Simulation summary

We ran r2SCAN+rVV10 on rescaled rev-vdW-DF2 geometries on Mg in place of one Si atom in the top plane of the Si-terminated MnP-type RhSi(011) surface (axes b < a < c) (remark: the same calculation in rev-vdW-DF2 missed its lab check on pure metals) and found that its substitution energy (Mg taken from solid Mg, Si returned to solid Si) is 0.40 eV and its segregation energy (from the like site 4.2 Å deep, negative if this site is favored) is -1.23 eV.
When O in place of one N atom in the top plane of the N-terminated ε-TaN(10-11) surface is calculated with r2SCAN+rVV10 on rescaled rev-vdW-DF2 geometries (remark: the same calculation in rev-vdW-DF2 missed its lab check on pure metals), the substitution energy (O taken from gaseous H2O minus H2, N returned to gaseous NH3 minus 3/2 H2) is -0.94 eV and the segregation energy (from the like site 4.8 Å deep, negative if this site is favored) is -1.36 eV.
We ran rev-vdW-DF2 on O substituting for one Si atom in the top layer of the Ni/Si-terminated NiSi(111) surface (lattice parameters b < a < c, O moves off the lattice site on relaxation) (remark: this method missed its lab check on pure metals) and found that its substitution energy (O taken from gaseous H2O minus H2, Si returned to solid Si) is 0.42 eV.
When Ga in place of one Si atom 0.5 Å below the Si-terminated tetragonal MoSi2(112) surface is calculated with RPBE on rescaled rev-vdW-DF2 geometries (remark: the same calculation in rev-vdW-DF2 missed its lab check on pure metals), the substitution energy (Ga taken from gaseous GaH3 minus 3/2 H2, Si returned to solid Si) is -1.12 eV and the segregation energy (from the like site 4.4 Å deep, negative if this site is favored) is -0.64 eV.
We ran r2SCAN+rVV10 on rescaled rev-vdW-DF2 geometries on In_Si in TiSi2(111) (C54 phase, Si termination, depth 0.6 Å) (axis convention a < b < c) (remark: the same calculation in rev-vdW-DF2 missed its lab check on pure metals; the clean surface is partly reconstructed) and found that its substitution energy (In taken from gaseous InH3 minus 3/2 H2, Si returned to solid Si) is -1.61 eV and its segregation energy (from the like site 4.4 Å deep, negative if this site is favored) is -1.18 eV.
When C in place of one Ru atom 3.9 Å below the stepped Ru(10-15) surface (C relaxes off the site) is calculated with RPBE on rescaled rev-vdW-DF2 geometries (remark: the same calculation in rev-vdW-DF2 missed its lab check on pure metals), the substitution energy (C taken from gaseous CH4 minus 2 H2, Ru returned to solid Ru) is 4.38 eV.
We ran RPBE on rescaled rev-vdW-DF2 geometries on substitutional Cl at the Al site 2.1 Å below the Al/Ni-terminated NiAl(110) surface (remark: the same calculation in rev-vdW-DF2 missed its lab check on pure metals) and found that its substitution energy (Cl taken from gaseous HCl minus ½ H2, Al returned to solid Al) is 4.68 eV and its segregation energy (from the like site 4.2 Å deep, negative if this site is favored) is -0.13 eV.
We ran BEEF-vdW on rescaled rev-vdW-DF2 geometries on substitutional Ag at a lattice site 4.6 Å below the stepped Ir(211) surface (remark: the same calculation in rev-vdW-DF2 missed its lab check on pure metals) and found that its substitution energy (Ag taken from solid Ag, Ir returned to solid Ir) is 1.64 eV.
We ran rev-vdW-DF2 on Si in place of one Ni atom 3.8 Å below the Si-terminated NiSi2(111) surface (remark: this method missed its lab check on pure metals) and found that its substitution energy (Si taken from solid Si, Ni returned to ferromagnetic solid Ni) is 2.96 eV.
We ran r2SCAN+rVV10 on rescaled rev-vdW-DF2 geometries on the Mg_Rh defect 0.2 Å beneath the Al/Rh-terminated (110) surface of RhAl (Mg shifts off the site during geometry optimization) (remark: the same calculation in rev-vdW-DF2 missed its lab check on pure metals) and found that its substitution energy (Mg taken from solid Mg, Rh returned to solid Rh) is 0.97 eV and its segregation energy (from the like site 4.3 Å deep, negative if this site is favored) is -1.93 eV.
When Br in place of one Al atom in the top plane of the Al/Ru-terminated RuAl(110) surface (Br relaxes off the site) is calculated with rev-vdW-DF2 (remark: this method missed its lab check on pure metals), the substitution energy (Br taken from gaseous HBr minus ½ H2, Al returned to solid Al) is 0.95 eV and the segregation energy (from the like site 4.2 Å deep, negative if this site is favored) is -3.32 eV.
When Mo(100) with one Mo atom 1.4 Å below the surface replaced by In is calculated with RPBE on rescaled rev-vdW-DF2 geometries (remark: the same calculation in rev-vdW-DF2 missed its lab check on pure metals), the substitution energy (In taken from gaseous InH3 minus 3/2 H2, Mo returned to solid Mo) is -0.93 eV and the segregation energy (from the like site 4.6 Å deep, negative if this site is favored) is -0.70 eV.
When the Ge_Si defect 4.4 Å beneath the Co/Si-terminated (100) surface of CoSi is calculated with rev-vdW-DF2 (remark: this method missed its lab check on pure metals; the clean slab may be magnetic), the substitution energy (Ge taken from solid Ge, Si returned to solid Si) is 0.96 eV.
When F in place of one Si atom 4.5 Å below the Si-terminated IrSi(011) surface (axes b < a < c) is calculated with RPBE on rescaled rev-vdW-DF2 geometries (remark: the same calculation in rev-vdW-DF2 missed its lab check on pure metals), the substitution energy (F taken from gaseous HF minus ½ H2, Si returned to solid Si) is 4.66 eV.
We ran rev-vdW-DF2 on a single Ni-for-Si substitution in the terminating Si plane of CoSi2(111) (Ni shifts off the site during geometry optimization) (remark: this method missed its lab check on pure metals; the thin clean slab is slightly more stable with its upper planes slid) and found that its substitution energy (Ni taken from ferromagnetic solid Ni, Si returned to solid Si) is 0.50 eV and its segregation energy (from the like site 6.1 Å deep, negative if this site is favored) is -0.15 eV.
We ran r2SCAN+rVV10 on rescaled rev-vdW-DF2 geometries on the Mo3Si(110) slab with one As atom substituted at the Mo site 0.6 Å below its Si-terminated surface (As shifts off the site during geometry optimization) (remark: the same calculation in rev-vdW-DF2 missed its lab check on pure metals) and found that its substitution energy (As taken from gaseous AsH3 minus 3/2 H2, Mo returned to solid Mo) is 0.05 eV and its segregation energy (from the like site 4.1 Å deep, negative if this site is favored) is -1.27 eV.
We ran RPBE on rescaled rev-vdW-DF2 geometries on Pt replacing one Si atom in the outermost atomic layer of the Si-terminated (112) surface of tetragonal WSi2 (remark: the same calculation in rev-vdW-DF2 missed its lab check on pure metals; metastable, as the impurity lies lower away from the site) and found that its substitution energy (Pt taken from solid Pt, Si returned to solid Si) is 0.12 eV and its segregation energy (from the like site 4.4 Å deep, negative if this site is favored) is -1.73 eV.
We ran r2SCAN+rVV10 on rescaled rev-vdW-DF2 geometries on substitutional Al on one Si site 5.6 Å below the Si-terminated ZrSi2(021) surface (axes c < a < b) (remark: the same calculation in rev-vdW-DF2 missed its lab check on pure metals) and found that its substitution energy (Al taken from solid Al, Si returned to solid Si) is 0.54 eV.
When amorphous W4N with one W atom replaced by Rh (site-averaged) is calculated with RPBE on r2SCAN geometries (remark: not checked against measurements; a learned potential made the glass), the substitution energy (against bulk Rh and bulk W) is -0.24 eV.
We ran rev-vdW-DF2 on the NbSi2(10-12) slab containing one Si_Nb antisite defect 0.7 Å from its Si-terminated surface (remark: this method missed its lab check on pure metals; metastable, as a structure with a displaced host atom lies lower) and found that its substitution energy (Si taken from solid Si, Nb returned to solid Nb) is 2.52 eV and its segregation energy (from the like site 4.1 Å deep, negative if this site is favored) is -1.45 eV.
We ran r2SCAN+rVV10 on rescaled rev-vdW-DF2 geometries on Ag in place of one Pt atom 4.0 Å below the Si-terminated PtSi(011) surface (axes b < a < c) (remark: the same calculation in rev-vdW-DF2 missed its lab check on pure metals) and found that its substitution energy (Ag taken from solid Ag, Pt returned to solid Pt) is 2.34 eV.
When Cl in place of one Rh atom 1.2 Å below the Rh(110) surface (Cl relaxes off the site) is calculated with rev-vdW-DF2 (remark: this method missed its lab check on pure metals), the substitution energy (Cl taken from gaseous HCl minus ½ H2, Rh returned to solid Rh) is -0.16 eV and the segregation energy (from the like site 5.2 Å deep, negative if this site is favored) is -3.46 eV.
We ran rev-vdW-DF2 on a single substitutional In impurity in the surface plane of Pd(100) (remark: this method missed its lab check on pure metals) and found that its substitution energy (In taken from gaseous InH3 minus 3/2 H2, Pd returned to solid Pd) is -4.33 eV and its segregation energy (from the like site 3.9 Å deep, negative if this site is favored) is -0.32 eV.
When P in place of one Ni atom in the top plane of the Ni-terminated δ-Ni2Si(100) surface (axes b < a < c) is calculated with RPBE on rescaled rev-vdW-DF2 geometries (remark: the same calculation in rev-vdW-DF2 missed its lab check on pure metals; the clean slab may be magnetic; metastable, as the impurity lies lower away from the site), the substitution energy (P taken from gaseous PH3 minus 3/2 H2, Ni returned to ferromagnetic solid Ni) is 0.00 eV.
When the Al3Ta(110) slab with one Si atom substituted at the Ta site 1.3 Å below its Al-terminated surface (Si shifts off the site during geometry optimization) is calculated with r2SCAN+rVV10 on rescaled rev-vdW-DF2 geometries (remark: the same calculation in rev-vdW-DF2 missed its lab check on pure metals), the substitution energy (Si taken from solid Si, Ta returned to solid Ta) is 2.49 eV and the segregation energy (from the like site 4.0 Å deep, negative if this site is favored) is -0.28 eV.
When Cu(110) with one Cu atom 1.2 Å below the surface replaced by In is calculated with RPBE on rescaled rev-vdW-DF2 geometries (remark: the same calculation in rev-vdW-DF2 missed its lab check on pure metals), the substitution energy (In taken from gaseous InH3 minus 3/2 H2, Cu returned to solid Cu) is -1.74 eV and the segregation energy (from the like site 3.7 Å deep, negative if this site is favored) is -0.41 eV.
We ran BEEF-vdW on rescaled rev-vdW-DF2 geometries on Pt(111) with one Pt atom 2.3 Å below the surface replaced by W (remark: the same calculation in rev-vdW-DF2 missed its lab check on pure metals) and found that its substitution energy (W taken from solid W, Pt returned to solid Pt) is -1.91 eV.
When the Al_Ni defect at a site 2.0 Å under the (111) surface of ferromagnetically ordered Ni is calculated with BEEF-vdW on rescaled rev-vdW-DF2 geometries (remark: the same calculation in rev-vdW-DF2 missed its lab check on pure metals), the substitution energy (Al taken from solid Al, Ni returned to ferromagnetic solid Ni) is -1.62 eV and the segregation energy (from the like site 4.0 Å deep, negative if this site is favored) is -0.11 eV.
When the As_Si defect 3.4 Å beneath the Si/Ti-terminated (210) surface of TiSi (axes b < c < a) is calculated with rev-vdW-DF2 (remark: this method missed its lab check on pure metals), the substitution energy (As taken from gaseous AsH3 minus 3/2 H2, Si returned to solid Si) is -0.58 eV and the segregation energy (from the like site 5.0 Å deep, negative if this site is favored) is -0.01 eV.
When the CsCl-type RuSi(110) slab with one Sn-for-Si substitution 4.2 Å below its Ru/Si-terminated surface is calculated with BEEF-vdW on rescaled rev-vdW-DF2 geometries (remark: the same calculation in rev-vdW-DF2 missed its lab check on pure metals), the substitution energy (Sn taken from solid α-Sn, Si returned to solid Si) is 2.27 eV.